First-principles data

LAK + Landauer transport predicts that nitrogen at the symmetric [1-10] tilt boundary Σ3 (112) of fcc rhodium (interstitially segregated, 1.41 solute atoms per square nanometre) (remark: the same calculation in r2SCAN missed its lab check on pure metals' clean boundaries; may not be converged) has a specific resistance added to the clean boundary's of 0.005 fΩ m², a specific resistance of 0.352 fΩ m², a mean electron reflection probability of 45.2 % and a Landauer conductance per area of 1.281 ×10¹⁵ S/m².
LAK + Landauer transport predicts that S at the Σ19 (331)[1-10] symmetric tilt grain boundary in fcc Cu (interstitially segregated, 0.9 solute atoms per square nanometre) (remark: the same calculation in r2SCAN missed its lab check on pure metals' clean boundaries; may not be converged) has a specific resistance added to the clean boundary's of 0.096 fΩ m², a specific resistance of 0.360 fΩ m², a mean electron reflection probability of 29.3 % and a Landauer conductance per area of 0.8146 ×10¹⁵ S/m².
r²SCAN + Landauer transport predicts that Si at a (11-22)[1-100] STGB in hcp Ru (solute in place of Ru, solute density per area 4.23 nm⁻²) (remark: this method missed its lab check on pure metals' clean boundaries; may not be converged) has a specific resistance added to the clean boundary's of 0.34 fΩ m², a specific resistance of 0.732 fΩ m², a mean electron reflection probability of 55.1 % and a Landauer conductance per area of 0.7534 ×10¹⁵ S/m².
PBEsol + Landauer transport predicts that O at the asymmetric 61.9° grain boundary (1 -5 5)/(-7 -1 1) (Σ17) in bcc Mo (lowest arrangement found, 2.82 solute atoms per nm²) (remark: the same calculation in r2SCAN missed its lab check on pure metals' clean boundaries; the solute changed the boundary's structure; a lower structure may exist) has a specific resistance added to the clean boundary's of 0.186 fΩ m², a specific resistance of 1.08 fΩ m², a mean electron reflection probability (incident from the (1 -5 5) grain) of 56.3 %, a mean electron reflection probability (incident from the (-7 -1 1) grain) of 58.5 % and a Landauer conductance per area of 0.5295 ×10¹⁵ S/m².
LAK + Landauer transport gives a symmetric Σ5 [001] tilt grain boundary on the (310) plane of CsCl-type RuAl containing Cu in place of Ru (boundary loaded with 3.55 solute atoms per nm²) (remark: the same calculation in r2SCAN missed its lab check on pure metals' clean boundaries; the solute hardly binds there; the solute's site lies off the boundary plane; may not be converged) a specific resistance added to the clean boundary's of -0.25 fΩ m², a specific resistance of 2.32 fΩ m², a mean electron reflection probability of 75.1 % and a Landauer conductance per area of 0.3239 ×10¹⁵ S/m².
PBEsol + Landauer transport predicts that Zn substituting for Al at the Σ5 (310)[001] symmetric tilt grain boundary in CsCl-type NiAl (3.86 solute atoms per nm²) (remark: the same calculation in r2SCAN missed its lab check on pure metals' clean boundaries; may not be converged) has a specific resistance added to the clean boundary's of -0.025 fΩ m², a specific resistance of 0.531 fΩ m², a mean electron reflection probability of 34.8 % and a Landauer conductance per area of 0.6554 ×10¹⁵ S/m².
LAK + Landauer transport gives the fcc Ir Σ3(111)[1-10] symmetric tilt GB (coherent twin) with Al solute (solute in place of Ir, solute density per area 3.12 nm⁻²) (remark: the same calculation in r2SCAN missed its lab check on pure metals' clean boundaries; may not be converged) a specific resistance added to the clean boundary's of 0.293 fΩ m², a specific resistance of 0.392 fΩ m², a mean electron reflection probability of 42.1 % and a Landauer conductance per area of 1.074 ×10¹⁵ S/m².
PBEsol + Landauer transport predicts that substitutional Zn on Al sites at the Σ5 (210)[001] STGB in L1₂ Al3Sc (boundary loaded with 2.68 solute atoms per nm²) (remark: the same calculation in r2SCAN missed its lab check on pure metals' clean boundaries; may not be converged) has a specific resistance added to the clean boundary's of 0.3 fΩ m², a specific resistance of 1.78 fΩ m², a mean electron reflection probability of 50.8 % and a Landauer conductance per area of 0.2847 ×10¹⁵ S/m².
PBEsol + Landauer transport predicts that the Sn_Si substitutional defect at the (110) twin boundary of MnP-type NiSi (boundary loaded with 2.94 solute atoms per nm²) (remark: the same calculation in r2SCAN missed its lab check on pure metals' clean boundaries; may not be converged) has a specific resistance added to the clean boundary's of 0.25 fΩ m², a specific resistance of 1.40 fΩ m², a mean electron reflection probability of 46.3 % and a Landauer conductance per area of 0.3309 ×10¹⁵ S/m².